formula  system  theory  remark  d_avg of the bonds involved in the stretching mode [Å]
Si(001)-(2×1):H surface  band of the Ge-H stretch of GeH2 bonded to two Si (the lower in wavenumber of 2 such; one mode per cell) at the reacting site before the step H* + H* → H2(g) (with both atoms from the first of two neighbouring top atoms that aren't dimerised (SiH-H and GeH-H); each site atom also has an outer H), cell area 2.4 nm²  PBEsol  -  1.549
amorphous SiO2 surface with 4.1 OH groups per nm²  band of the O-H stretch of hydrogen-bonded OH bonded to Si (one mode per cell) at the reacting site after the step O-H* + O-SiH3* → (O)2SiH2* + H2 (earlier: SiH3(NiPr2) binds at O-H and loses NiPr2 as HNiPr2), cell area 1.5 nm²  rev-vdW-DF2  one small patch, and a learned potential made the glass; the product may have lower forms  0.979
β-Si3N4(0001) with NH2 and NH coverages of 6.0 and 6.0 nm⁻²  band of the Si-I stretch of I bonded to Si (mixed with the skeletal bend at SiH2 bonded to I and N; one mode per cell) at the reacting site after the step N-H* + SiH2I2 → N-SiH2I* + HI, cell area 1.5 nm²  rev-vdW-DF2  the product may have lower forms  2.513